When an ordered monolayer of the phosphonic acid C11H25O4P (R-PO(OH)2 → RPO3H* + H*, R = 11-hydroxyundecyl, H* on a surface anion) on clean rutile TiO₂(110) slab is calculated with optB88-vdW on rev-vdW-DF2 geometries (remark: this kind of calculation missed its lab check; sensitive to the slab's thickness; at one density or more, not every molecule is bonded to the surface; at one density or more, protons moved, so the layer isn't quite the equation's product), the packing density with the lowest energy per molecule (out of 2.61, 3.49 and 5.23) is 2.61 molecules/nm².
When an ordered monolayer of the carboxylic acid C8H8O2 (R-COOH → RCOO* + ½ H2, R = benzyl) on clean Pt(111) is calculated with optB88-vdW on rev-vdW-DF2 geometries (remark: this kind of calculation missed its lab check), the packing density with the lowest energy per molecule (out of 3.75, 4.28 and 5) is 3.75 molecules/nm².
When an ordered monolayer of the phosphonic acid C7H9O3P (R-PO(OH)2 → RPO3H* + H*, R = benzyl, H* on a surface anion) on bare m-ZrO₂(-111) surface is calculated with BEEF-vdW on rev-vdW-DF2 geometries (remark: this kind of calculation missed its lab check; at one density or more, a proton has passed between the heads, so the equation gives their average form; at one density or more, protons moved, so the layer isn't quite the equation's product), the packing density with the lowest energy per molecule (out of 2.25 and 4.51) is 2.25 molecules/nm².
When an ordered monolayer of the phosphonic acid C6H7O3P (R-PO(OH)2 → RPO3H* + H*, R = phenyl, H* on a surface anion) on bare α-Al₂O₃(1-102) slab is calculated with optB88-vdW on rev-vdW-DF2 geometries (remark: this kind of calculation missed its lab check; at one density or more, protons moved, so the layer isn't quite the equation's product), the packing density with the lowest energy per molecule (out of 2.74 and 4.11) is 4.11 molecules/nm².
We ran BEEF-vdW on rev-vdW-DF2 geometries on an ordered monolayer of the phosphonic acid C8H19O3P (R-PO(OH)2 → RPO3* + H2, R = octyl) on clean Ta(110) (remark: this kind of calculation missed its lab check) and found that its packing density with the lowest energy per molecule (out of 3.72, 4.35 and 5.21) is 3.72 molecules/nm².
We ran rev-vdW-DF2 on an ordered monolayer of the alkyne C8H6 (R-C≡CH → RCC* + ½ H2, R = phenyl) on clean Rh(111) (remark: this kind of calculation missed its lab check) and found that its packing density with the lowest energy per molecule (out of 3.22, 4.02 and 4.6) is 4.02 molecules/nm².
We ran rev-vdW-DF2 on an ordered monolayer of the thiol C18H38S (R-SH → RS* + H*, R = octadecyl, H* on a surface anion) on bare MgO(100) surface (remark: this kind of calculation missed its lab check; at one density or more, protons moved, so the layer isn't quite the equation's product) and found that its packing density with the lowest energy per molecule (out of 3.25, 3.79 and 4.55) is 4.55 molecules/nm².
We ran BEEF-vdW on rev-vdW-DF2 geometries on an ordered monolayer of the alkyne C8H6 (R-C≡CH → RCC* + ½ H2, R = phenyl) on clean Al(111) (remark: this kind of calculation missed its lab check) and found that its packing density with the lowest energy per molecule (out of 3.63, 4.15 and 4.84) is 4.84 molecules/nm².